Computed values

Within LDA, a rhombohedral MgZnTe₂(112̄0) slab [R3m, No. 160] (t_film = 4.4 Å) is found to have an electron affinity χ of 3.35 eV.
Within HSE06@PBE, a sheet of Bi2OS2 [P4/nmm] (1 layer) is found to have an electron affinity χ of 3.92 eV.
an orthorhombic TiGeO₄(100) slab [Imm2, No. 44] (t_film = 5.6 Å) was studied in PBEsol, where its electron affinity χ equals 4.05 eV.
Within HSE06, an orthorhombic Cs₂TiCl₄Br₂(110) slab [Imm2, No. 44] (t_film = 18.0 Å) is found to have an electron affinity χ of 3.96 eV.
Within PBEsol, a rhombohedral RbYS₂(112̄0) slab [R3̄m, No. 166] (t_film = 4.1 Å) is found to have an electron affinity χ of 2.21 eV.
Within PBEsol, a tetragonal LaSi₂TaO₈(100) slab [I4̄m2, No. 119] (t_film = 3.4 Å) is found to have an electron affinity χ of 4.86 eV.
An atomically thin sheet of trigonal SnSSe [P3m1, No. 156] (layer count 2) was studied in HSE06@PBE, where its electron affinity χ equals 5.29 eV.
a corundum-type In₂O₃(0001) slab [R3̄c, No. 167] (t_film = 7.3 Å) was studied in HSE06@PBE, where its electron affinity χ equals 4.67 eV. Experiment gives In2O3 (Ia-3) an electron affinity of 4.5 eV.
Within LDA, an atomically thin sheet of orthorhombic WMoSe₄ [Pmma, No. 51] (layer count 2) is found to have an electron affinity χ of 4.18 eV.
Within PBE, a chalcopyrite CuGaS₂(110) slab (t_film = 5.7 Å) is found to have an electron affinity χ of 4.42 eV.
Within revTPSS, an atomically thin sheet of MoS₂ (+1.2% in-plane biaxial strain) is found to have an electron affinity χ of 4.34 eV.
Within PBEsol, a trigonal Zn₃SSe₂(112̄0) slab [P3m1, No. 156] (t_film = 8.0 Å) is found to have an electron affinity χ of 3.89 eV.
Within PBE+D3(BJ), an atomically thin sheet of trigonal SiSSe [P3m1, No. 156] (layer count 2) (remark: doubtful) is found to have an electron affinity χ of 4.91 eV.
Within LDA, a tetragonal Ge₅Si(100) slab [I4̄m2, No. 119] (film thickness: 4.0 Å, termination: H) is found to have an electron affinity χ of 3.23 eV.
a monoclinic RbBSe₃(010) slab [P2₁/c, No. 14] (t_film = 6.1 Å) was studied in revPBE+D3(BJ), where its electron affinity χ equals 1.76 eV.
Within PBE+D3(BJ), an atomically thin sheet of monoclinic WSeS [C2/m, No. 12] (layer count 2) is found to have an electron affinity χ of 3.76 eV.
The (11-20) surface of InBP2 [R3m] (5.5 Å film) was studied in PBEsol, where its electron affinity χ equals 4.21 eV.
an alpha-Mg₃Bi₂(112̄0) slab [P3̄m1, No. 164] (t_film = 9.4 Å) was studied in SCAN, where its electron affinity χ equals 4.14 eV.
Within PBE, the (100) surface of HfO2 [Pca21] (5.3 Å film) is found to have an electron affinity χ of 3.06 eV. When HfO2 (phase not stated) is measured, the electron affinity is 2.7 eV.
Within HSE06, the (11-20) surface of Sc3C2F [P-3m1] (5.0 Å film) is found to have an electron affinity χ of 2.72 eV.
Within HSE03, the (11-20) surface of wurtzite AlN [P63mc] (4.7 Å film) is found to have an electron affinity χ of 3.04 eV. Experimentally, AlN (wurtzite, P63mc) has an electron affinity of 1.9 eV (298 K).
An atomically thin sheet of skippenite (Bi₂Se₂Te) (layer count 3) was studied in PBEsol+D3(BJ), where its electron affinity χ equals 4.67 eV.
An atomically thin sheet of beta-GaSe (layer count 2) was studied in LDA, where its electron affinity χ equals 4.40 eV. In experiments on GaSe (phase not stated), the electron affinity is 3.35 eV.
A neutral S monovacancy in a sheet of MoSSe (36 atoms per supercell) was studied in PBEsol (remark: doubtful), where its electron affinity χ equals 4.18 eV.
Within RPBE+D3, an atomically thin sheet of 1T-SnSe₂ [P3̄m1, No. 164] (layer count 2) is found to have an electron affinity χ of 5.34 eV. As measured, SnSe2 (P-3m1) has an electron affinity of 5.18 eV (n-type).
Within PBE, a 3C-SiC(110) slab [F4̄3m, No. 216] (film thickness: 10.8 Å, termination: H) is found to have an electron affinity χ of 3.26 eV.
a rhombohedral SnGe(0001) slab [R3̄m, No. 166] (film thickness: 21.2 Å, termination: H) was studied in RPBE, where its electron affinity χ equals 4.22 eV.
Within AM05, the (001) surface of AgAsO2 [C2] (6.3 Å film) is found to have an electron affinity χ of 2.68 eV.
Within rev-vdW-DF2, an atomically thin sheet of hexagonal BAs [P6₃/mmc, No. 194] (layer count 2) is found to have an electron affinity χ of 4.87 eV.
Within PBE, a M'-YTaO₄(010) slab (t_film = 5.4 Å) is found to have an electron affinity χ of 2.78 eV.
Within LDA, an atomically thin sheet of rhombohedral SnBiSbTe₄ [R3m, No. 160] (layer count 2) (remark: doubtful) is found to have an electron affinity χ of 4.52 eV.
Within PBEsol+D3, an atomically thin sheet of SiP is found to have an electron affinity χ of 3.86 eV.